Calculated properties

* PbHgSe2 (I-42d), on the lattice of CdHgSe2: GW (G0W0 from HSE06) calculated lowest direct bandgap 1.751 eV
* BaPb<sub>2</sub> (P6/mmm): WC calculated E<sub>gap</sub> 0.00 eV
* purple plague (AuAl2) (Fm-3m), -2% biaxial strain in the (111) plane: EAM (force field) strain energy E<sub>s</sub> -9.985 meV per atom, average in-plane stress (tensile positive) 2.703 GPa
* Na<sub>3</sub>Cu<sub>3</sub>P<sub>2</sub>Se<sub>2</sub>S<sub>6</sub> (P1): GGA-PBEsol (remark: doubtful) harmonic average of the effective mass of holes over crystal directions 1.256 m_0
* ZrAgZn (P-62m): r2SCAN+SOC calculated E<sub>gap</sub> 0.00 eV
* Al<sub>6</sub>N<sub>2</sub>P<sub>3</sub>Sb (Pm): GGA-PBEsol cell volume per atom 17.3 Å³ per atom
* ZnAl<sub>2</sub>HfN<sub>4</sub> (Pm): rev-vdW-DF2 (remark: doubtful: it includes the strain energy of another functional's geometry) enthalpy of formation -1.33 eV/atom
* Sr3Pb3N2Bi2 (P-3m1), at 1 GPa: r²SCAN cell parameter a 7.109 Å, cell length c 12.57 Å, calculated density 8.035 g/cm^3, mean nearest-neighbour distance 2.679 Å, shortest Sr nearest-neighbour distance 2.512 Å, first-shell Sr bond distance (max.) 2.577 Å